Computed values

Ga3Al4P6As (space group R3m, rhombohedral), +3.6% biaxial strain in the (0001) plane, other dimensions held; MACE-MPA-0 (machine-learned potential); strain energy per atom 34.08 meV per atom; mean in-plane stress σ∥ (positive = tensile) 6.637 GPa
rhombohedral Al4C3, +1.2% shear strain between [1-100] and [11-20]; HSE (remark: doubtful); conduction-band effective mass 0.34 mₑ
antiperovskite Ca3SnO, -1.5% uniaxial strain along [111]; r2SCAN-L; strain energy per atom 2.318 meV per atom; uniaxial stress σ (positive in tension) -1.969 GPa
LaMnAl intermetallic (space group Imma, orthorhombic); r²SCAN; density of states within about 0.2 eV of the Fermi energy 0.714 states/eV per atom; maximum local spin moment 3.755 μB